- CaMg2Au [Cmcm], dilute La solute: r²SCAN (remark: it replaces Ca) solution energy referenced to the solute chemical potential at saturation -0.01 eV, volume difference relative to the pure host 1.9 Å³ per solute atom
- orthorhombic MnLaSi2 [Cmcm], dilute B replacing Si: r²SCAN solution energy referenced to the solute chemical potential at saturation 0.98 eV, volume difference relative to the pure host -11.2 Å³ per solute atom
- tetragonal V3B2 [P4/mbm], aluminum dissolved at low concentration: r²SCAN (remark: it replaces V) solution energy referenced to the solute chemical potential at saturation 0.58 eV, volume difference relative to the pure host 0.7 Å³ per solute atom
- NbVP [Pnma], dilute Ta solute: r²SCAN (remark: it replaces Nb) solution energy referenced to the solute chemical potential at saturation -0.01 eV, volume difference relative to the pure host -0.5 Å³ per solute atom
- cubic Zn7Ru9Sb8 [Fm-3m], tin dissolved at low concentration: r²SCAN (remark: it replaces Sb) solution energy referenced to the solute chemical potential at saturation 0.32 eV, volume difference relative to the pure host 0.9 Å³ per solute atom
- rhombohedral Ni12YB6 [R-3m], tin dissolved at low concentration: r²SCAN (remark: it replaces Ni) solution energy referenced to the solute chemical potential at saturation 1.74 eV, volume difference relative to the pure host 9.2 Å³ per solute atom
- tetragonal Pt2Si [I4/mmm], molybdenum dissolved at low concentration: r²SCAN (remark: it replaces Pt) solution energy referenced to the solute chemical potential at saturation 1.05 eV, volume difference relative to the pure host 1.8 Å³ per solute atom
- orthorhombic NiSi [Pmmn], indium dissolved at low concentration: r²SCAN (remark: it replaces Si) solution energy referenced to the solute chemical potential at saturation 1.40 eV, volume difference relative to the pure host 9.6 Å³ per solute atom
- monoclinic Ti3Te4 [C2/m], copper dissolved at low concentration: r²SCAN+rVV10 (remark: it replaces Ti) solution energy referenced to the solute chemical potential at saturation 0.51 eV, volume difference relative to the pure host -6.4 Å³ per solute atom
- tetragonal Ti2CN [P4/mmm], dilute Sr replacing Ti: r²SCAN solution energy referenced to the solute chemical potential at saturation 4.32 eV, volume difference relative to the pure host 13.6 Å³ per solute atom
- ScV2Al20 [Fd-3m], dilute S solute: r²SCAN (remark: it replaces Al) solution energy referenced to the solute chemical potential at saturation 2.16 eV, volume difference relative to the pure host 11.1 Å³ per solute atom
- YNi2Al3 [P6/mmm], dilute Mn solute: r²SCAN (remark: it replaces Al) solution energy referenced to the solute chemical potential at saturation -0.02 eV, volume difference relative to the pure host 0.7 Å³ per solute atom, solute magnetic moment 3.6 μ_B
- orthorhombic FeTiP [Pnma], germanium dissolved at low concentration: r²SCAN (remark: it replaces P) solution energy referenced to the solute chemical potential at saturation 0.09 eV, volume difference relative to the pure host 5.1 Å³ per solute atom
- D88 Zr5Si3, dilute B replacing Si: r²SCAN solution energy referenced to the solute chemical potential at saturation 1.35 eV, volume difference relative to the pure host -7.4 Å³ per solute atom
- Sb8Te9 [R-3m], dilute Mn solute: r²SCAN+rVV10 (remark: it replaces Sb) solution energy referenced to the solute chemical potential at saturation -0.02 eV, volume difference relative to the pure host -13.8 Å³ per solute atom, solute magnetic moment 4.4 μ_B
- cubic Zr4BN3 [Pm-3m], nickel dissolved at low concentration: r²SCAN (remark: it replaces B) solution energy referenced to the solute chemical potential at saturation 1.41 eV, volume difference relative to the pure host 5.7 Å³ per solute atom
- ScNiSn [P-62m], dilute W solute: r²SCAN (remark: it replaces Sc) solution energy referenced to the solute chemical potential at saturation 1.61 eV, volume difference relative to the pure host -4.5 Å³ per solute atom
- YSi2 [P6/mmm], dilute Sn solute: r²SCAN (remark: it replaces Si) solution energy referenced to the solute chemical potential at saturation 1.02 eV, volume difference relative to the pure host 16.3 Å³ per solute atom, strongest solute–vacancy binding energy among neighboring sites 0.90 eV
- orthorhombic PtZrSi [Pnma], gallium dissolved at low concentration: r²SCAN (remark: it replaces Si) solution energy referenced to the solute chemical potential at saturation 0.19 eV, volume difference relative to the pure host 2.5 Å³ per solute atom
- ErCu4Al8 [I4/mmm], dilute La solute: r²SCAN (remark: it replaces Er) solution energy referenced to the solute chemical potential at saturation 0.31 eV, volume difference relative to the pure host 8.2 Å³ per solute atom
- orthorhombic Rh3LaSi2 [Imma], barium dissolved at low concentration: r²SCAN (remark: it replaces La) solution energy referenced to the solute chemical potential at saturation 0.07 eV, volume difference relative to the pure host 3.6 Å³ per solute atom
- orthorhombic AlFe2B2 [Cmmm], silicon dissolved at low concentration: r²SCAN (remark: it replaces Al) solution energy referenced to the solute chemical potential at saturation 0.51 eV, volume difference relative to the pure host -2.2 Å³ per solute atom
- tetragonal Au2V3 [I4/mmm], chromium dissolved at low concentration: r²SCAN (remark: it replaces Au) solution energy referenced to the solute chemical potential at saturation 0.57 eV, volume difference relative to the pure host -1.6 Å³ per solute atom, solute magnetic moment 3.6 μ_B
- tetragonal RuO2 [P42/mnm], dilute C replacing O: r²SCAN solution energy referenced to the solute chemical potential at saturation 2.94 eV, volume difference relative to the pure host 0.5 Å³ per solute atom